{"formula": "IrAsSe", "sg": "P213", "xc": "r2SCAN", "r2SCAN gap without the coupling [eV]": 1.63}
{"formula": "La3Ga2AlO9", "sg": "P-3m1", "xc": "r2SCAN", "r2SCAN gap without the coupling [eV]": 3.93}
{"formula": "Ra2CuO2Cl", "sg": "No. 166", "xc": "r2SCAN", "r2SCAN gap without the coupling [eV]": 2.31}
{"formula": "Na7PaO6", "sg": "No. 146", "xc": "r2SCAN", "r2SCAN gap without the coupling [eV]": 3.39}
{"formula": "CuInZrSeS2", "sg": "No. 63", "xc": "r2SCAN", "r2SCAN gap without the coupling [eV]": 0.67}
{"formula": "MoTeSe", "sg": "P63mc", "xc": "r2SCAN", "r2SCAN gap without the coupling [eV]": 0.82}
{"formula": "CsKZrSe3", "sg": "No. 15", "xc": "r2SCAN", "r2SCAN gap without the coupling [eV]": 1.93}
{"formula": "C16H9N3O2", "sg": "No. 9", "xc": "r2SCAN", "r2SCAN gap without the coupling [eV]": 2.25}
{"formula": "Cs4SBrF", "sg": "P21/m", "xc": "r2SCAN", "r2SCAN gap without the coupling [eV]": 2.24}
{"formula": "TlIn2GaF6", "sg": "No. 148", "xc": "r2SCAN", "r2SCAN gap without the coupling [eV]": 2.93}
{"formula": "K2Mg2InCl7", "sg": "I4/mmm", "xc": "r2SCAN", "r2SCAN gap without the coupling [eV]": 4.49}
{"formula": "C10H6Cl3NO2S", "sg": "No. 2", "xc": "r2SCAN", "r2SCAN gap without the coupling [eV]": 1.52}